An Ag atom occupying a Hg lattice site in Hg₃Y [P6₃/mmc] (on 1 of 18 sublattice sites) was studied in PET-MAD-S 1.6 (machine-learned potential), where its energy of substitution equals 0.16 eV.
An In atom occupying a Si lattice site (site 3 of 3) in beta′-Mg₉Si₅ (on 1 of 10 sublattice sites) was studied in PBEsol, where its energy of substitution equals 0.43 eV.
Within HSE06, a Gd atom occupying a La lattice site in GeLa₂MgO₆ [R3̄] (on 1 of 6 sublattice sites) (remark: doubtful: it includes the strain energy of another functional's geometry) is found to have an energy of substitution of 0.44 eV.
Si substituting for Al in Cu2Sb-type MnAlGe [P4/nmm] (1 in 8) was studied in r2SCAN, where its energy of substitution equals 0.82 eV.
Within vdW-DF2, Al substituting for Ga (site 2 of 6) in Ga6As5Sb [Pm] (1 in 24) (remark: doubtful: it includes the strain energy of another functional's geometry) is found to have an energy of substitution of -0.70 eV.
Within r2SCAN, a Ni atom occupying a Si lattice site (4-fold site) in Pt₂Si₃ [P6₃/mmc] (on 1 of 18 sublattice sites) is found to have an energy of substitution of 0.36 eV.
A Te atom occupying a Cu lattice site in stannite Cu₂GeSe₄Zn (on 1 of 10 sublattice sites) was studied in PBEsol, where its energy of substitution equals 2.30 eV.
A Sc atom occupying a Zr lattice site in YZnZr [Cmcm] (on 1 of 12 sublattice sites) was studied in PET-OMat-S (machine-learned potential), where its energy of substitution equals -0.16 eV.
Within r2SCAN+D3(BJ)-ATM, a H atom occupying an O lattice site (site 2 of 3) in theta-Al₂O₃ (on 1 of 36 sublattice sites) (remark: doubtful: a missing or small moment may come from starting with too little spin, or none) is found to have an energy of substitution of 8.86 eV.
An Al atom occupying a Cd lattice site in CdHg₂MgTe₄ [P4̄2m] (on 1 of 4 sublattice sites) was studied in PBEsol (remark: doubtful), where its energy of substitution equals 0.62 eV.
Within PBEsol, a Ca atom occupying a Ba lattice site (site 2 of 2) in nine-layer rhombohedral BaO₃Ru (on 1 of 6 sublattice sites) is found to have an energy of substitution of 0.76 eV.
A Te atom occupying a Cl lattice site (site 1 of 3) in ordered RuCl₂.₅Br₀.₅ [Amm2] (on 1 of 20 sublattice sites) was studied in rVV10, where its energy of substitution equals 1.05 eV.
A Sb atom occupying a Se lattice site (site 4 of 4) in 4Ha-NbSe₂ (on 1 of 24 sublattice sites) was studied in rev-vdW-DF2, where its energy of substitution equals 1.82 eV.
A Bi atom occupying a Ca lattice site in CaCuSb [P6₃/mmc] (on 1 of 8 sublattice sites) was studied in LDA, where its energy of substitution equals 3.37 eV.
A H atom occupying an O lattice site (6-fold site) in BaNb₄O₆ [P4/mmm] (on 1 of 24 sublattice sites) was studied in BEEF-vdW, where its energy of substitution equals 4.16 eV.
A B atom occupying an Al lattice site in rhombohedral AlLaO₃ (on 1 of 8 sublattice sites) was studied in HSE06 (remark: doubtful: it includes the strain energy of another functional's geometry), where its energy of substitution equals 4.04 eV.